Simulation summary

CsRb4Br5 [I4/mmm] / hybrid DFT (HSE06) / cell volume per atom 44.0 Å3/atom
Bi$_3$Ag$_4$Li$_2$Rb$_6$Sb [Cm] / DFT-PBEsol / cell volume per atom 34.8 Å3/atom